According to RPA@PBEsol, Mn2Rh4AlSi (space group No. 123) (remark: doubtful: it includes the strain energy of another functional's geometry) has an alloy formation enthalpy from the Fm-3m parent compounds MnRh2Al and MnRh2Si of -30.81 meV atom⁻¹.